With rev-vdW-DF2, we obtain for a single Al adatom on α-cristobalite SiO2(101) with 4.9 F per nm² (no reaction with the surface) (remark: the same calculation in r2SCAN+rVV10 missed its lab check) a binding energy against the free atom (positive if bound) of 0.25 eV.

With RPBE, we obtain for a single Sn adatom on bare TiN(100) (remark: the same calculation in r2SCAN+rVV10 missed its lab check on metal adatoms; the program warned about an electronic state) an adsorption energy from the free atom (negative if bound) of -2.103 eV.

Calculations on the SiH3N(CH3)2* fragmentation step giving N(CH3)2* + SiH3* on an W(110) slab with harmonic transition-state theory on rev-vdW-DF2 (remark: this method missed its lab check on barriers; it probably has a faster way to split) yield a log10 of the forward rate constant in s⁻¹ (200 °C) of 9.0, a log10 of the forward rate constant in s⁻¹ (300 °C) of 9.9, a log10 of the forward rate constant in s⁻¹ (400 °C) of 10.4, a log10 of the backward rate constant in s⁻¹ (300 °C, per site at unit coverages) of 7.0 and a log10 of the reaction probability per collision from the gas (300 °C) of 0.0.

Calculations on oxygen interstitial (O_i) in a-In-Ga-Zn-O with In:Ga:Zn = 3:2:1 (at a site where it rests at charge 0 as a peroxide ion, with O bonded to Ga at 1.97 Å, Ga at 2.02 Å, Zn at 2.15 Å, and O bonded to In at 2.18 Å, Zn at 2.24 Å, Fermi level at the conduction band minimum, against ½O2) with DD-PBE0 (remark: a learned potential made the glass; not checked against measurements, and a related check on crystals missed; a single hole may be bound too weakly; one site in one model) yield a formation energy (charge -1) of 0.45 eV.

With binary-encounter-Bethe (BEB) theory on Hartree-Fock orbitals with an ωB97M-V threshold, we obtain for gaseous SnH2(OMe) (name: dihydrido(methoxo)tin) (remark: not checked against measurements) a total electron-impact ionization cross section at 70 eV of 8.97 Å², a total electron-impact ionization cross section at 100 eV of 8.62 Å², a total electron-impact ionization cross section at 200 eV of 6.74 Å², a total electron-impact ionization cross section at 500 eV of 3.91 Å² and a total electron-impact ionization cross section at 1000 eV of 2.36 Å².

Calculations on the coincidence interface of IrAl(110) with O-terminated α-quartz SiO2(0001) (10:6 surface unit cells, twist angle 0°, in-plane strain in SiO2 of 1.4% and -0.6%) with RPBE (remark: not checked against measurements; an idealized interface; a lower structure may exist; the partner has distorted; the bare oxygen-rich face may have a lower form) yield a work of cleaving inside the IrAl, leaving its interfacial layer attached of 3.08 J/m².

With PBEsol on HSE06 geometries, we obtain for an aluminum monovacancy adjacent to a chlorine-for-oxygen substitution in α-Al2O3 (charge +1, spin 1/2, about C1 symmetry, nucleus: O with 3 Al at 1.88 to 1.92 Å, with the most spin) (remark: the ground state is unsure) an isotropic ¹⁷O hyperfine coupling a of -42.3 MHz, an axial ¹⁷O hyperfine coupling b (A∥ = a + 2b) of -77.6 MHz, a quadrupole coupling eQVzz/h of ¹⁷O of -6.84 MHz and a net spin on the atom (in its Voronoi cell) of 0.482 electrons.

With LAK + Landauer transport, we obtain for Σ3 (112)[1-10] symmetric tilt grain boundary of CsCl-structured NiAl with substitutional Ru on Ni sites (2.49 solutes per nm² of boundary) (remark: the same calculation in r2SCAN missed its lab check on pure metals' clean boundaries; may not be converged) a specific resistance added to the clean boundary's of 0.187 fΩ m², a specific resistance of 0.493 fΩ m², a mean electron reflection probability of 34.0 % and a Landauer conductance per area of 0.6897 ×10¹⁵ S/m².

Calculations on AlN (wurtzite), Sc content 16.7% of cation sites ((0001) film, 0% biaxial strain, one Al40Sc8N48 SQS) with DFT-LDA (remark: not checked against measurements) yield a static permittivity perpendicular to c (at fixed strain) of 8.95 and a static permittivity along c (at fixed strain) of 11.42.

With rev-vdW-DF2//r2SCAN+rVV10, we obtain for CF2 adsorbed on hydroxylated hexagonal La2O3(0001), with 10.0 OH per nm² (coverage 0.83 per nm², intact) (remark: not checked against measurements; one of several forms of this termination; the surface is metastable, as it has a lower form; at best metastable, as a reacted form is lower in r2SCAN+rVV10; a bond of the surface opens) an adsorption energy (negative if bound) of -1.57 eV.

Calculations on the CH3CO* fragmentation step giving CH3* + CO* on an Mo(110) slab with RPBE//rev-vdW-DF2 (remark: not checked against measurements) yield a reaction energy (each species adsorbed separately) of -0.04 eV.

Calculations on one Ne atom in porous OSG (SiCOH) network of composition Si27C18O45H54 with three Si atoms for every two methyl groups (most favorable site in one cell, center to nearest glass atom 2.98 Å before insertion, shortest contact after insertion 2.98 Å for Ne–H, no thermal motion) with r2SCAN+rVV10 (remark: the glass is a bond-switching model) yield a Bader charge of Ne of -0.01 e, a largest displacement of an atom of the glass of 0.04 Å and a strain energy of the glass of 0.00 eV.